First-principles data

- Sn2S3Se in Cm: r2SCAN+rVV10 total energy minus that of the Cm configuration in which 38% of pairs are unlike 3.864 meV/atom